Computed values

crystal & symmetry & case & method & Bader charge on H for defect charge state q = +1 [e] & Bader charge on H for defect charge state q = -1 [e] \\
\hline
MgZn₃Se₄ & No. 215 & Hᵢ, ordered alloy & r2SCAN & -0.09 & -0.60 \\
PbZrO₃ (lead zirconate) & No. 55 & Hᵢ & r2SCAN & 0.55 & -0.54 \\